intergranular diffusion of Y along the Σ5 (210)[001] symmetrical tilt boundary in fcc Rh was studied in DFT-r2SCAN (remark: this method missed its lab check), where its energy of substitutional Y relative to the lowest-energy Y configuration there equals 0.56 eV, its substitutional yttrium–rhodium vacancy pair energy relative to the most stable yttrium state there equals 0.00 eV and its relative energy of the Y interstitial or interstitialcy, referenced to the most stable Y state there equals 1.57 eV.